Calculated properties

With DFT-PBEsol, we obtain for NiAu$_2$Sn$_4$(110) surface (space group C2/m) (7.7 Å thick film) a surface energy γ of 0.83 J m⁻².
With DFT (r2SCAN), we obtain for CoSeS (space group P2$_1$3) an E$_{form}$ of -0.31 eV atom⁻¹.
With hybrid DFT (HSE06), we obtain for Mo$_6$Cr$_7$(10-11) surface (space group R-3m) (12.3 Å thick film) (remark: doubtful: it includes the strain energy of another functional's geometry) a surface energy γ of 3.20 J m⁻².
With DFT (LDA), we obtain for $\mathrm{Pb_{Ir}}$ in a sheet of IrSF (1 of 12 replaced) a calculated largest E$_g$ near the Fermi energy of 1.084 eV and a calculated E$_{LUMO}$ − E$_{HOMO}$ of 0.000 eV.
With DFT-PBEsol, we obtain for Mg$_5$YAg$_6$ (space group P2/m) a DOS near E$_F$ (about ±0.4 eV) of 0.344 states/eV per atom.
Calculations on a neutral Pt vacancy (13-fold site) in BaSrPt8B2 (space group P6/mmm) (36-atom cell, from the pure elements) with DFT (r2SCAN) yield an energy of formation of 1.81 eV.
With DFT (r2SCAN), we obtain for $\mathrm{Ti_{Al}}$[0] (11-fold site) in TiIrAl$_5$ (space group P4/mmm) (periodic cell with 28 atoms) a DOS near E$_F$ (about ±0.4 eV) of 0.416 states/eV per atom.
With DFT (r2SCAN), we obtain for Hg8N4I3Cl (space group P-3m1) a m$_e$* of 0.23 m₀.
With DFT-PBEsol, we obtain for KIrF$_6$ (potassium hexafluoroiridate(V)) (space group R-3m) a Voigt–Reuss–Hill shear modulus of 6.08 GPa, a Hill-averaged Young's modulus of 16.30 GPa, a stiffness matrix element C11 of 27.38 GPa, a stiffness matrix element C12 of 16.89 GPa, a stiffness matrix element C13 of 8.80 GPa and a stiffness matrix element C33 of 29.57 GPa.
With vdW-DF3-opt1, we obtain for a free-standing 2D crystal of Sb$_6$S$_3$Se$_2$Te$_4$ (space group Cm) (2-layer) (remark: doubtful) an electron affinity (EA) of 4.62 eV.
With r²SCAN+D4, we obtain for RbZnP(11-20) surface (space group P6$_3$/mmc) (10.1 Å thick film) a VBM depth below vacuum of 3.65 eV.
With HISS, we obtain for MoGeSi(100) surface (space group P4/nmm) (8.5 Å thick film) a DOS near E$_F$ (about ±0.2 eV) of 0.300 states/eV per atom.
Calculations on $\mathrm{La_{In}}$[0] in MgLaZn$_2$In (space group I-4m2) (periodic cell with 25 atoms) with r²SCAN+SOC yield a DOS near E$_F$ (about ±0.4 eV) of 0.487 states/eV per atom.
With N12, we obtain for Y3PBi2 (space group P-3m1) (remark: doubtful: it includes the strain energy of another functional's geometry) an E$_{form}$ of -0.99 eV atom⁻¹.
Calculations on Se substituting for Te (site 2 of 2) in La4GeTe3 (space group Cmmm) (1 in 12) with DFT (LDA) yield a DOS near E$_F$ (about ±0.4 eV) of 0.417 states/eV per atom.
With v2-sregTM, we obtain for SrZn$_2$Sn$_2$(010) surface (space group P2$_1$/m) (9.0 Å thick film) a DOS near E$_F$ (about ±0.2 eV) of 0.312 states/eV per atom.
Calculations on a neutral Au vacancy in Cs2AuAs (space group Cmcm) (32-atom cell) with DFT (r2SCAN) yield an avg. 1NN radial relaxation around the defect (+ outward, − inward) of 0.132 angstrom and a maximum host-atom displacement of 0.134 angstrom.
Calculations on BeZn$_2$STe$_2$(10-10) surface (space group P6$_3$mc) (10.4 Å thick film) with HSE12+SOC yield a calculated band gap of 2.48 eV.
With BEEF-vdW, we obtain for Pb substituting for Cu (site 2 of 2) in famatinite Cu3SbS4 (space group I-42m) (1 in 12) a DOS near E$_F$ (about ±0.4 eV) of 0.364 states/eV per atom.
With BEEF-vdW, we obtain for a (010) film of TiNi5 (about 10 Å thick, with Pd for the outermost Ni) a work function of 4.90 eV.
With DFT (r2SCAN), we obtain for $\mathrm{Ga_{Si}}$ (site 1 of 3) in Ti$_3$Mo$_2$Si$_3$C$_8$ (space group P3m1) (Ga doping level: 11.1%) an a-axis length of 3.195 angstrom, a lattice parameter c of 21.88 angstrom, an avg. dopant–NN distance (4 neighbors) of 2.065 angstrom and a change in cell volume per atom of 0.754 %.
Calculations on Ca$_5$ZnO$_6$(010) surface (space group C2/m) (10.0 Å thick film) with vdW-DF3-opt2 yield an electron affinity (EA) of 2.04 eV.
With PET-OMat-S (machine-learned potential), we obtain for Sc$_2$PtNiZn$_4$ (space group Amm2) a Debye temperature (elastic) of 238.1 K.
Calculations on a free-standing 2D crystal of HfZrNbS$_6$ (space group P312) (2-layer) with HSE06+D3(BJ) yield a work function of 5.41 eV.